Sc8GeAs5 [I-4, No. 82], Lu dopant on a Sc site (Lu_Sc) (site 2 of 2), 1 in 16 by r²SCAN+SOC => N(E) within ~0.4 eV of EF 0.855 states/eV per atom
PdSn2 [Fm-3m, No. 225], neutral vacant Pd site (Va_Pd), 24-atom cell, Sn-rich by PBEsol => defect formation enthalpy ΔHf 0.32 eV
SrMg2As2 (10-11) [P-3m1, No. 164], 10.1 Å film by rSCAN => E_vac − E_VBM 4.05 eV
K2SiP2 [Ibam], Na substituting for K, 1 in 12 by HSE06 => lattice parameter a 6.872 Å, cell length b 12.86 Å, unit cell dimension c 6.107 Å, avg. dopant–NN distance (10 neighbors) 3.382 Å, relative variation of the volume per atom -1.246 %
HfZr2N (100) [Immm, No. 71], 9.9 Å film by r2SCAN => surface energy per unit area 2.35 J m-2
germanium monoxide, Al dopant on a Ge site (Al_Ge) in a sheet, 25% Al by PBEsol => total spin moment ms of the cell 1 μB, maximum site-projected spin moment 0.089 μB
Na3PoF [Pm-3m, No. 221], neutral vacant F site (Va_F), 40-atom cell, from the pure elements by HSE06 (remark: doubtful: it includes the strain energy of another functional's geometry) => defect formation enthalpy ΔHf 6.12 eV
rocksalt yttrium bismuthide by HSE06 => volume per atom 31.3 Å³ per atom
NbW3Mo6 [P2_1/m, No. 11] by SevenNet-l3i5 (machine-learned potential) => ΔEf -0.06 eV/atom
Ca2Pd3AuGa4 [C222, No. 21], Al dopant on a Ga site (Al_Ga) (site 2 of 3), 1 in 12 by PBEsol (remark: doubtful: the cells may differ in a second way, such as a distortion that only some of them made, so their differences needn't come from the stated change) => N(E) within ~0.4 eV of EF 0.476 states/eV per atom
HfW2Fe9 [R-3m], neutral W vacancy, 36-atom cell by r²SCAN+rVV10 => N(E) within ~0.4 eV of EF 0.666 states/eV per atom, electron spin polarization in an energy window around EF 0.86 %, total spin moment ms of the cell 58.93 μB, maximum site-projected spin moment 2.571 μB
MgAuBiTe3 [P2_1/m, No. 11], Cd dopant on a Mg site (Cd_Mg), 1 in 4 by MS0 (remark: doubtful: it includes the strain energy of another functional's geometry) => ΔE_sub 0.98 eV
SnGe4S2Se3 [R3m, No. 160], neutral antisite Se on the Sn sublattice (Se_Sn), 40-atom cell by LDA => calculated energy gap between occupied and unoccupied states 0.000 eV
V2CuGa (010) [P2_1/m, No. 11], 9.4 Å film by r²SCAN+SOC (remark: doubtful: it includes the strain energy of another functional's geometry) => surface energy per unit area 2.11 J m-2
Sc3In2GaN6 [P-3m1, No. 164], C dopant on a N site (C_N) (next to 3 Ga and 3 In), 1 in 18 by HSE06 (remark: doubtful: it includes the strain energy of another functional's geometry) => ΔE_sub 3.42 eV
Mg4IrRh3 [R-3m], neutral Ir vacancy, 32-atom cell by optB86b-vdW => N(E) within ~0.4 eV of EF 0.787 states/eV per atom
1T'-tungsten ditelluride [P2_1/m, No. 11], free-standing 2D crystal, 1 layer by r²SCAN+D3(BJ) => mean distance to the closest neighbouring atom 2.742 Å, vertical height h between the lowest and highest atoms 4.149 Å, lattice parameter a 3.490 Å, cell length b 6.278 Å
Ta14MoW [Cmmm, No. 65] by EAM (force field) => Voigt–Reuss–Hill shear modulus 73.13 GPa, isotropic Young's modulus in the Voigt–Reuss–Hill (VRH) scheme 195.7 GPa, highest phonon frequency at q = 0 for the cell used in the calculation 188.9 1/cm, excess enthalpy over a mechanical mixture of Cmmm Ta7Mo and Cmmm Ta7W -0.034 meV/atom, Poisson's ratio νH in the Hill approximation 0.338, isotropic aggregate VP 4.253 km s⁻¹
Ti2CuH2 [I4/mmm], (100) surface, 6.2 Å film by PBEsol => work function φ 4.05 eV
Ti3Zr2C2N3 [C2/m], (100) surface, 4.5 Å film by r2SCAN => mean distance to the closest neighbouring atom 2.013 Å, slab thickness between the outermost nuclei 3.281 Å, minimum distance between any two atoms 1.949 Å
Ga4Al2P3As3 [P-4m2, No. 115] by r2SCAN => calculated largest gap near EF 1.555 eV, calculated energy gap between occupied and unoccupied states 1.555 eV
Sr3CaZn2 [P4/mmm, No. 123] by EV93 => N(E) within ~0.4 eV of EF 0.887 states/eV per atom
Cs2TlCl5 (100) [I4mm, No. 107], 7.7 Å film by HISS+SOC => E_vac − E_VBM 8.43 eV
Ir8Pt (100) [I4/mmm, No. 139], 4.1 Å film by HSE06 => calculated energy band gap 0.00 eV